YRh3B2 (P6/mmm) / DFT-PBEsol / E_f -0.75 eV per atom
Ti4MoIr3 (P4/mmm) / vdW-DF-C09 (remark: doubtful: it includes the strain energy of another functional's geometry) / E_f -0.74 eV per atom